{"formula": "the aqueous cleavage of the Si-H bond of SiH(SiH3)2-H (a cluster model of silicon) by HF2⁻", "case": "2 further explicit waters, etchant at 1 mol/L, associative path", "xc": "PBE0-D3(BJ)/SMD//B3LYP-D4", "remark": "this method missed its lab check; the change with temperature is unreliable", "log10 of the reaction rate per bond in 1/s from the Eyring equation at 80 °C with 1 M etchant": 0.0}
{"formula": "adsorbed CH3C(C)CH2 on Al-terminated Al3Ti(110)", "xc": "rev-vdW-DF2", "remark": "this method missed its lab check", "reaction energy of formation from gaseous CH4 and gaseous H2 [eV]": 3.80}
{"formula": "parallel bilayer of ZrS2 on H-MoTe2 in AbA CaB stacking", "case": "stacking notation starts at the bottom, capitals mark anions, common in-plane lattice imposed on the layers", "xc": "rev-vdW-DF2 with spin-orbit coupling", "remark": "not checked against measurements; rough, as the gap is nearly or fully closed", "absolute K-point VBM position (referenced to the vacuum above) [eV]": -5.486, "contribution of layer 1 from the bottom to the valence band maximum [%]": 100, "contribution of layer 2 from the bottom to the valence band maximum [%]": 0.00, "M-valley conduction band edge E_c relative to the vacuum level on the upper side [eV]": -5.619, "layer 1 character of the conduction-band minimum (bottom layer = 1) [%]": 1, "layer 2 character of the conduction-band minimum (bottom layer = 1) [%]": 99}
{"formula": "free-standing Hf0.5Zr0.5O2 slab (parent phase: tetragonal P42/nmc, orientation: (112), cation layers: 8)", "case": "indices defined for lattice constants 3.6, 3.6, 5.2 Å, hafnium and zirconium occupying alternate planes, nothing adsorbed", "xc": "one-shot HSE06 on r2SCAN+rVV10 orbitals and geometries", "remark": "not checked against measurements; the film left that phase as it relaxed, and what it became depends on the search; the k-mesh can miss a band edge", "VBM depth below the mean vacuum level of the two faces [eV]": 6.59, "electron affinity referenced to the mean vacuum level of the two surfaces [eV]": 1.37, "calculated band gap E_g (counting any surface states) [eV]": 5.22}
{"formula": "the gas-phase dissociative ionization e⁻ + Sb(SiH3)2 → Sb(SiH3)⁺ + SiH3 + 2 e⁻", "xc": "ωB97M-V//ωB97X-D3(BJ)", "remark": "not checked against measurements", "E_th (thermochemical, 0 K) [eV]": 10.58}
{"formula": "CH3NH* → CH2NH* + H* on Ir(111)", "xc": "RPBE//rev-vdW-DF2", "E_TS − E_IS, with the adsorbed reactant as initial state [eV]": 0.71}
{"formula": "gaseous RuCpEt(CO)2⁻", "case": "doublet, anion of: dicarbonyl(cyclopentadienyl)(ethyl)ruthenium", "xc": "ωB97X-D3(BJ)", "Hirshfeld spin population of the cyclopentadienyl (Cp) group": 0.14, "Hirshfeld-integrated spin density on the ethyl moiety": 0.01, "lowest Hirshfeld ligand spin population ρ_s(CO)": 0.02, "maximum net Hirshfeld spin population (α − β) on one metal-bound CO": 0.51}
{"formula": "the gas-phase reaction RuF2 → RuF + F", "xc": "CCSD(T)//PBE0-D3(BJ)", "remark": "not checked against measurements; spin-orbit coupling is treated only roughly", "bond dissociation enthalpy (BDE) at 298 K [kJ/mol]": 527.8}
{"formula": "gaseous RhF6", "xc": "ωB97M-V//PBE0-D3(BJ)", "energy of the broken-symmetry doublet relative to the quartet [kJ/mol]": 46.5}
{"formula": "amorphous HfO2 with 6.7 F/nm²", "case": "reaction Hf* + 4 F* + 2 H2(g) → Hf vacancy + HfH2F2(g) + 2 HF(g) at a top Hf atom (originally bonded to 5 F and 1 O), lateral cell area of 1.19 nm²", "xc": "r2SCAN+rVV10", "remark": "this method missed its lab check on which materials etch; one patch of a glass that a learned potential made; the surface is metastable, as it has a lower form", "overall reaction energy per atom removed [eV]": 8.82}
{"formula": "formation of AlF2* and N(CH3)2* from Al(N(CH3)2)F2* on the Al3Ta(110) surface terminated by aluminum", "xc": "harmonic transition-state theory on r2SCAN+rVV10//rev-vdW-DF2", "remark": "the same calculation in rev-vdW-DF2 missed its lab check on barriers", "log10(k_f/s⁻¹) at 200 °C": 0.9, "log10(k_f/s⁻¹) at 300 °C": 3.1, "log10(k_f/s⁻¹) at 400 °C": 4.6, "lg(k_rev/s⁻¹) at 300 °C, site-normalised, unit coverages": 9.7, "log10 of the reaction probability per gas-surface collision at 300 °C": 0.0}
{"formula": "nitrogen substituting for oxygen in amorphous indium zinc oxide with In:Zn = 1:3", "case": "in place of an O atom that was bonded to four Zn atoms at 1.96, 1.96, 2.00 and 2.05 Å", "xc": "HISS", "remark": "a learned potential made the glass; not checked against measurements, and a related check on crystals missed; a single hole may be bound too weakly; one site in one model", "effective correlation energy U_eff [eV]": 0.44}
{"formula": "Rh(CH3CH(CH2)CH3)F3 on the mixed Al/Rh termination of RhAl(110)", "xc": "rev-vdW-DF2", "remark": "this method missed its lab check", "E_form using solid Rh and CH4, HF and H2 gases as references [eV]": 0.95}
{"formula": "Ag2ScAl", "sg": "Fm-3m", "case": "(001) single crystal, transport along [110], fully diffuse surface scattering (p = 0)", "xc": "r2SCAN + a Boltzmann size-effect model", "remark": "not checked against measurements; its bulk resistivity comes from a calculation that missed its lab check", "295 K resistivity of a 5 nm-thick film [micro-ohm cm]": 27.0, "295 K resistivity of a 10 nm-thick film [micro-ohm cm]": 22.2, "295 K resistivity of a 20 nm-thick film [micro-ohm cm]": 19.7}
{"formula": "gaseous TiH2Cl2", "case": "name: dichlorodihydridotitanium", "xc": "binary-encounter-Bethe (BEB) theory on Hartree-Fock orbitals with an ωB97M-V threshold", "remark": "not checked against measurements; Hartree-Fock's electronic state may differ from DFT's", "k_iz (Maxwellian, T_e = 2 eV) [m³/s]": 1.3e-16, "k_iz (Maxwellian, T_e = 3 eV) [m³/s]": 1.4e-15, "k_iz (Maxwellian, T_e = 5 eV) [m³/s]": 1.2e-14, "k_iz (Maxwellian, T_e = 10 eV) [m³/s]": 6.7e-14}
{"formula": "RP-phase Sr4Ti3O10 co-doped with 1 Al and 1 Nb at the Ti site per 2 f.u.", "case": "lowest arrangement found, stress-free, space group Cmmm, the ideal Ruddlesden-Popper cell's axes a ≤ b", "xc": "r2SCAN+rVV10", "remark": "not checked against measurements", "length of lattice vector a [Å]": 3.886, "lattice constant b [Å]": 3.886, "cell parameter along the c axis [Å]": 28.126, "V_cell/Z [Å^3]": 212.36, "mean metal–anion–metal bridging angle between octahedra [deg]": 179.1}
{"formula": "CH3CH2CH3 on the (10-11) surface of ruthenium", "xc": "rev-vdW-DF2", "change in zero-point vibrational energy (ZPVE) upon adsorption [eV]": -0.03, "net Bader charge of the adsorbate [e]": 0.00, "work function shift on adsorption at 1 adsorbate per 0.93 nm² [eV]": -0.62, "highest harmonic vibrational frequency of the adsorbate [1/cm]": 3010}
{"formula": "a shorted capacitor of wurtzite Al0.67Sc0.33N (0001) between Pt(111) electrodes", "case": "8 cation planes thick, ordered alloy with zigzag chains of the rarer cation, fcc Pt strained to fit the film, abrupt single-domain model, with 2/3 N added for each outermost cation at its top interface, polarized toward the top interface, at the interface that the polarization points away from", "xc": "r2SCAN+rVV10", "remark": "not checked against measurements", "interfacial Al–Pt contact density (Al in the film, Pt in the electrode) [per nm²]": 21.7, "d_min(Al_film–Pt_electrode) [Å]": 3.03, "avg. contact length, film Al to electrode Pt [Å]": 3.05}
{"formula": "gaseous InF(OH)⁺", "case": "singlet, cation of: fluoro(hydroxo)indium", "xc": "ωB97X-D3(BJ)", "net Hirshfeld charge on the In atom [e]": 1.29, "net Hirshfeld charge on the F atom [e]": -0.22, "sum of Hirshfeld atomic charges over the OH ligand [e]": -0.07}
{"formula": "the reaction Mo((CH3)3CN)(N(CH3)2)2* → Mo(N(CH3)2)2* + (CH3)3CN* on Mo/N-terminated β-Mo2N(001)", "xc": "harmonic transition-state theory on r2SCAN+rVV10//rev-vdW-DF2", "remark": "the same calculation in rev-vdW-DF2 missed its lab check on barriers; the program warned about an electronic state; the barrier may be too low, as DFT didn't follow the whole path", "log10(k_f/s⁻¹) at 200 °C": 0.0, "log10(k_f/s⁻¹) at 300 °C": 2.3, "log10(k_f/s⁻¹) at 400 °C": 3.9, "lg(k_rev/s⁻¹) at 300 °C, site-normalised, unit coverages": 3.2}
{"formula": "Ta-substituted 2H-MoS2 (P63/mmc, 4.17% of Mo replaced, N_Ta = 7.7×10²⁰ cm⁻³)", "case": "bulk layered compound, periodic impurities in the neutral charge state, lattice vectors from r2SCAN+rVV10 before doping, SOC off", "xc": "r2SCAN on r2SCAN+rVV10 geometries", "remark": "not checked against measurements", "rigid-band E_V − E_F of the undoped host at the same hole density [eV]": 0.382, "Fermi-level DOS of the undoped crystal in the rigid-band approximation (RBA) at the same hole density p [per eV per cm³]": 3.4e+21}
{"formula": "Cu(111) with a single adatom", "case": "added Cu atom (originally bonded to 3 Cu) carrying 1 hfac, lateral cell area of 1.37 nm²", "xc": "r2SCAN+rVV10", "QTAIM charge of the Cu atom [e]": 0.46, "total ligand charge by Bader partitioning [e]": -0.80, "outward displacement Δz of the copper atom [Å]": 0.01, "shortest Cu-surface bond distance, d_min [Å]": 2.37, "number of remaining Cu–surface bonds": 3}
{"formula": "gas-phase dissociation Al(vinyl) → Al + C2H3", "xc": "r2SCAN-D4//ωB97X-D3(BJ)", "remark": "not checked against measurements", "energy required to break the bond at T = 0 K [eV]": 3.16}
{"formula": "amorphous InGaZnO4 with a low mass density of 5.24 g cm⁻³", "case": "In atom (neighbours O at 2.00, 2.06, 2.11 and 2.14 Å; nearest metal Zn at 2.91 Å; 2.48 Å from the defect) at an O vacancy (charge +1; the missing O was bonded to 2 In and 1 Zn; nearest metals Zn at 1.9 Å, In at 2.3 Å, In at 2.5 Å, Ga at 3.1 Å and Ga at 3.8 Å)", "xc": "DFT (r2SCAN)", "remark": "not checked against measurements; a learned potential made the glass; this method's Ga and In couplings were 30 to 70% too small in two measured radicals; the isotropic part lacks core polarization; this form is never the stable one in HSE06", "isotropic part of the ¹¹⁵In hyperfine tensor [MHz]": 86.0, "smallest-magnitude eigenvalue of the In-115 hyperfine matrix [MHz]": 82.0, "middle eigenvalue of the In-115 hyperfine matrix (ordered by magnitude) [MHz]": 83.0, "largest-magnitude principal value of the ¹¹⁵In hyperfine tensor [MHz]": 93.0}
{"formula": "reaction (MeCp)* → cyclo[C(CH2)CHCHCHCH]* + H* on Rh(211)", "xc": "r2SCAN+rVV10//rev-vdW-DF2", "remark": "not checked against measurements; the slab's lower magnetic state isn't used", "ΔE of reaction with adsorbates at infinite separation [eV]": -0.43}
{"formula": "O vacancy with added H near the amorphous HfO2/amorphous In2O3 interface", "case": "a-In2O3 side of interface 1, d = 0.6 Å", "xc": "TASK", "remark": "one site in one model; one charge is only metastable; the glass itself may hold the carrier; the passivant doesn't stay bonded at the defect; includes a wider rearrangement of the stack; the same calculation in HSE06 missed its lab check", "E_t − E_v (+3/+2), a-In2O3 [eV]": 2.44}
{"formula": "amorphous Si3N4, surface groups: 4.3 NH2/nm² + 4.3 NH/nm²", "case": "reaction N-H* + RuCp2 → N-Ru(C5H5)* + CpH (RuCp2 = bis(cyclopentadienyl)ruthenium) at a full inhibitor layer of acetylacetone (enol) (bound by Hacac + NH2* → C5H7O2* + NH3; 3.4 per nm²), A = 1.16 nm², P = 10 Pa", "xc": "transition-state theory on HSE06-D3(BJ)//r2SCAN+rVV10", "remark": "not checked against measurements; from a constrained structure, not a true saddle; its edge-sharing tetrahedra may be unusually reactive; one patch of a glass that a learned potential made; the final products' energy is unknown; the slab has a lower form; with estimated vibrations", "log10 of the site-normalised net rate (s⁻¹) at 150 °C, parallel reactions not considered": -70.5, "log10 of the site-normalised net rate (s⁻¹) at 250 °C, parallel reactions not considered": -57.2, "log10 of the site-normalised net rate (s⁻¹) at 350 °C, parallel reactions not considered": -48.1}
{"formula": "aqueous cleavage of the Si-Si bond of Si(SiH3)(PH2)(OH)-SiH3 (a cluster model of silicon with phosphorus) by HF2⁻", "case": "associative pathway, 3 additional explicit waters, etchant concentration 1 mol/L", "xc": "LC-ωPBE-D3(BJ)/SMD//B3LYP-D4", "remark": "this method missed its lab check", "Gibbs energy of activation at 25 °C taken as the largest increase from the reactants or any preceding minimum [kJ/mol]": 96.8, "log10 of the reaction rate per bond in 1/s from the Eyring equation at 25 °C with 1 M etchant": -4.2}
{"formula": "the third transition state in the aqueous cleavage of the Ge-N bond of Ge(OH)3-NHGe(OH)3 (a cluster model of the oxidised surface of a nitride of Ge) by HF", "case": "3 further explicit waters, etchant at 1 mol/L, associative path; at this point: Ge-N breaks", "xc": "B3LYP-D4/C-PCM", "Ge–N distance to the leaving group [Å]": 3.063, "imag. freq. (abs. value) [1/cm]": 64}
{"formula": "CCHCCHC adsorbed on Ni(111)", "xc": "rev-vdW-DF2", "net Bader charge of the adsorbate [e]": -1.10, "work function shift on adsorption at 1 adsorbate per 0.85 nm² [eV]": -0.49, "highest harmonic vibrational frequency of the adsorbate [1/cm]": 2991}
{"formula": "ScPdSn", "sg": "P-62c", "case": "after r2SCAN structural relaxation", "xc": "LAK", "specific Sharvin conductance, (0001) plane [×10¹⁵ S/m²]": 0.264, "specific Sharvin conductance, (10-10) plane [×10¹⁵ S/m²]": 0.114, "specific Sharvin conductance, (11-20) plane [×10¹⁵ S/m²]": 0.113, "specific Sharvin conductance, (10-11) plane [×10¹⁵ S/m²]": 0.201}
{"formula": "Rh(cyclo[CCHCHCHCH]) adsorbed on Si-terminated MnP-type RhSi(011) (axes b < a < c)", "xc": "r2SCAN+rVV10//rev-vdW-DF2", "remark": "the same calculation in rev-vdW-DF2 missed its lab check", "formation energy, ΔE_form, using solid Rh, CH4 gas and H2 gas as references [eV]": 5.71}